CdV2(P2O7)2 [P-1] / r2SCAN+U (remark: without LO-TO splitting) / highest zone-center phonon frequency: 1282 cm⁻¹